According to HSE06, ZnCdHg2S3Se (Pm) has a computed band-gap energy of 1.0 eV.
According to OFR2, AuSn4Sb2 (C2/m) has a DOS near E_F (about ±0.2 eV) of 0.395 states/eV per atom.
According to HSE06, Zn2Cr3AlSe8 (R-3m) has a computed largest gap near E_F of 1.390 eV, a computed HOMO-LUMO energy gap ΔE_HL of 1.390 eV and a highest spin moment of any atom of 3.122 μB.
At the PBEsol level, a (110)-oriented slab of CaScAu4 (ca. 10 Å thick, outermost gold exchanged for silver) shows a mean nearest-neighbour distance of 2.832 Å, a height difference Δz between the highest and lowest atoms of 8.498 Å and a distance from a substituent to the closest unsubstituted atom of the slab of 2.766 Å.
At the r2SCAN level, the (11-20) surface of V2AlC (R3m) (7.2 Å film) shows an E_surf of 3.0 J m⁻².
At the PBEsol level, neutral Mg(Sn) in MgPt6Sn (P4/mmm) (32 atoms/cell) shows a DOS near E_F (about ±0.4 eV) of 0.655 states/eV per atom.
According to SOGGA, In(Mo) (site 1 of 2) in Mo2VSnS8 (P3m1) (1/6 substitution) (remark: doubtful: it includes the strain energy of another functional's geometry) has a substitutional energy of 4.4 eV.
According to PBEsol, Ga(Al) in Pd3Al (P4/mbm) (1/8 substitution) has a substitutional energy of 0.6 eV.